Computed values

- amorphous InGaZnO4, Ga atom (bonded to 4 O; to 5 O without the defect; 2.30 Å from the defect) at an O vacancy (charge +2; the missing O was bonded to 1 In, 1 Ga and 1 Zn; nearest metals Ga at 2.3 Å, In at 2.5 Å, Zn at 2.7 Å, Ga at 2.7 Å and Ga at 3.2 Å): r²SCAN (remark: such values missed their lab check; a learned potential made the glass) quadrupole coupling C_Q of ⁷¹Ga 15.6 MHz, field-gradient asymmetry η 0.64